spinel Y₂MgTe₄ by DFT-r2SCAN → ρ 4.80 g/cm3, energy above the convex hull of competing phases 9 meV/atom, cohesive energy per atom 4.23 eV per atom
tetragonal Rh₃Te [I4/mmm, no. 139], ISPIN = 1 by DFT-r2SCAN → ρ 9.41 g/cm3, cohesive energy per atom 4.79 eV per atom, DOS at EF 1.261 per eV per atom
tetragonal NaAg₂TaTe₄ [I-42m, no. 121] by r2SCAN+rVV10 → ρ 6.38 g/cm3, energy above the convex hull of competing phases 30 meV/atom, cohesive energy per atom 3.62 eV per atom
monoclinic CsPdBr₃ [P2₁/c, no. 14] by r2SCAN+rVV10 → ρ 4.74 g/cm3, energy above the convex hull of competing phases 54 meV/atom, cohesive energy per atom 3.00 eV per atom